Simulation summary

Ru2Ti3(110) (P4/mmm, #123), 8.6 Å slab by HSE12 → electron work function 4.40 eV
AgPdZr(110) (I4mm, #107), 7.4 Å slab by rev-vdW-DF2 → electron work function 4.45 eV
V3C2(010) (Cmcm, #63), 18.6 Å slab by DFT-PBEsol → electron work function 4.66 eV
Y2Ge3(001) (Immm, #71), 4.2 Å slab by DFT (r2SCAN) → electron work function 2.55 eV
TaHf2Se6 (R-3, #148), freestanding sheet, layer count 3 by rVV10 → electron work function 5.07 eV
GaPdLa2(110) (P4/mmm, #123), 5.1 Å slab by TASK → electron work function 1.95 eV
Au2MnMg(110) (Fm-3m, #225), 6.8 Å slab by r²SCAN+rVV10 → electron work function 4.28 eV
ZrCoGe (P4/nmm), (001) surface, 19.2 Å film by DFT (r2SCAN) → electron work function 2.99 eV
Pt5Au4 (I4/mmm), (100) surface, 8.5 Å film by hybrid DFT (HSE06) → electron work function 5.23 eV
Au4Ca5Ge(110) (P4/mmm, #123), 10.0 Å slab by DFT-PBEsol → electron work function 2.93 eV
Cu2IrMg4, thin film exposing the (0001) face, ~14 Å thick, indexed on the ordered crystal's axes by optB88-vdW → electron work function 3.36 eV
Ga4Zn2Ag5(100) (C2/m, #12), 9.2 Å slab by hybrid DFT (HSE06) → electron work function 4.47 eV
Ir2Zr2La(100) (I4/mmm, #139), 6.8 Å slab by hybrid DFT (HSE06) → electron work function 3.57 eV
W2SeTe3, substitutional Cl on the Te site (site 1 of 3) in a sheet, 1 in every 18 substituted by r²SCAN+rVV10 (remark: doubtful) → electron work function 3.49 eV
Zr2O, thin film exposing the (010) face, around 8 angstroms thick, outermost zirconium swapped out for titanium by hybrid DFT (HSE06) → electron work function 3.37 eV
Ta3W (R-3m), (0001) surface, 5.6 Å film by hybrid DFT (HSE06) → electron work function 3.70 eV